Calculated properties

| formula | method | remark | result |
|---|---|---|---|
| tetragonal cadmium tin arsenide (100)/cubic indium phosphide (100), coincidence cell 2 | r2SCAN+rVV10 | not checked against measurements | valence offset (film less substrate) 0.38 eV; conduction offset (film less substrate) -0.67 eV |
| hexagonal hafnium(0001) on cubic strontium titanate (100) | r2SCAN+rVV10 | this method failed a lab check: work of separation | work of separation 3.11 J/m² |
| In0.75Ga0.25As0.8125Sb0.1875/indium arsenide heterostructure grown on InAs(001) | HSE06 with spin–orbit coupling | - | electron barrier from the first layer into the second -0.074 eV; hole barrier from the first layer into the second 0.210 eV; calculated first layer's gap 0.164 eV; calculated second layer's gap 0.300 eV |
| cubic gadolinium oxide (110) on tetragonal CuBS2(101) | r2SCAN+rVV10 | - | work of separation 1.55 J/m²; shortest distance across 1.33 Å; interface dipole -2.26 eV |
| TiPt3/InGaAs2(001) stack | r2SCAN with HSE06 band edges | this method failed its lab check | electron barrier 0.01 eV; hole barrier 0.50 eV |
| ZnMgSe (Zn content 87.5%)/germanium heterostructure grown on Ge(110) | HSE06 with spin–orbit coupling | this method failed a lab check: barrier for electrons | electron barrier from the first layer into the second -0.057 eV |
| cubic lead(100) on a tetragonal platinum(II) sulfide (101) substrate | r2SCAN+rVV10 with HSE06 band edges | this method failed a lab check: a barrier's change between two metals on one substrate | electron barrier 0.81 eV; hole barrier 0.75 eV |
| AuGa2/aluminum nitride (0001) stack | r2SCAN | - | interface energy 1.62 J/m² |